Simulation summary

At the r²SCAN ΔSCF on r²SCAN+rVV10 geometries level, an F atom (bonded to 2 Hf of the surface) of reacted ClF3 (split into ClF2 (on Hf) and F (on Hf)) on (1̄11)-oriented monoclinic HfO₂ after surface hydroxylation (2.3 × 10¹⁴ terminal and 2.3 × 10¹⁴ bridging OH groups/cm²) (coverage 0.76 per nm²) (remark: its lab check passed, but had no case like this; other products may be lower) shows a BE(F 1s) relative to E_vac of the surface prior to adsorption (single-line experimental calibration) of 689.88 eV. According to HSE06 ΔSCF on r²SCAN+rVV10 geometries, a surface F atom (bonded to Al, and to Al of the adsorbate; 0.4 Å above the adsorbate-free surface's top heavy atom) beside intact adsorbed AlMe2Cl on non-crystalline Al₂O₃ carrying 7.2 fluorine atoms per nm² of surface (coverage 0.90 per nm²) (remark: its lab check passed, but had no case like this; one small patch, and a learned potential made the glass; the surface is metastable, as it has a lower form; a bond of the surface opens) has a BE(F 1s) relative to E_vac of the surface prior to adsorption (single-line experimental calibration) of 693.39 eV. According to HSE06 ΔSCF on r²SCAN+rVV10 geometries, an F atom (bonded to Si of the surface) of reacted ClF3 (split into ClF (with no bond to the surface), CH3F (with CH3 from the slab, with no bond to the surface) and F (on Si)) on amorphous SiO₂ with 4.1 Si-CH₃ groups/nm² (coverage 0.69 per nm²) (remark: its lab check passed, but had no case like this; one small patch, and a learned potential made the glass; other products may be lower) has a BE(F 1s) relative to E_vac of the surface prior to adsorption (single-line experimental calibration) of 692.23 eV.